elementary step SiH3CH3* → SiH2CH3* + H* on TaSi2(10-12) (Si termination) with N(CH3)2 pre-adsorbed at 3.9 per nm², lateral cell area: 1.53 nm²; r2SCAN+rVV10//rev-vdW-DF2 (remark: the same calculation in rev-vdW-DF2 missed its lab check on clean surfaces' barriers; the surface itself rearranges; the layer rearranges into a higher form than its reference, and a lower one may exist; getting through the layer probably has a higher barrier; the top lies below the separated reactants or products); reverse activation energy relative to the separately adsorbed products: 1.01 eV; E_TS relative to the gas-phase reactant: -0.34 eV; ΔE_a,app (covered − clean), with gas-phase reference states: 0.50 eV